[HSE06] silicon dangling bond back-bonded to three O atoms with an Cl atom added, near the interface of SiO2 on silicon(001) (model 2), within non-crystalline SiO2, 2.6 Å from interface no. 1 (remark: one site in one model): M_tot (spin) for charge state 0 = 0.00 μB, nearest-neighbour distance of the Cl atom (Cl–Si), q = 0 = 1.995 Å, IAO-based partial atomic charge on Cl at total charge 0 = -0.27 e
[LAK on r²SCAN geometries] amorphous oxide of In and Zn in the atomic ratio 5:1, In atom (bonded to 5 O; 3.56 Å from the defect) at an O vacancy holding one H (charge +1; as H on metal; the missing O was bonded to 3 In; nearest metals In at 1.9 Å, In at 2.0 Å, In at 2.1 Å, In at 3.6 Å and In at 3.7 Å) (remark: such values missed their lab check, which had only other elements; a learned potential made the glass): C_Q(¹¹⁵In) = -413 MHz
[r2SCAN] amorphous oxide of Ga and Zn in the atomic ratio 5:1, Ga atom (bonded to 5 O; 3.91 Å from the defect) at an O vacancy with one H 2.4 Å away (charge -1; as H on metal; the missing O was bonded to 2 Ga and 1 Zn; the metals nearest to the vacant site are Ga at 1.5 Å, Zn at 1.7 Å, Ga at 2.1 Å, Ga at 2.6 Å and Ga at 2.9 Å) (remark: not checked against measurements; a learned potential made the glass; metals trap two of the electrons; without the cell's charged background, about 0.2 eV higher per unit of positive charge; with the core hole its sign may differ): initial-state Ga 1s binding energy relative to the average for gallium in the defect-free film = 0.03 eV, Ga 1s binding energy shift in the initial-state approximation, relative to the same atom without the defect = 0.06 eV
[ωB97M-V/SMD//B3LYP-D4] second transition state in the aqueous cleavage of the Si-O bond of Si(CF3)(OH)2-OSiH3 (a cluster model of a low-k film or a silane's monolayer) by water (helped by H3PO4), 3 further explicit waters, etchant at 1 mol/L, associative path; at this point: 2 H transfers: Wiberg bond index of the Si–O bond to the leaving group = 0.67, IAO charge on the central Si atom = 1.75 e, intrinsic atomic orbital (IAO) charge of the departing oxygen = -1.02 e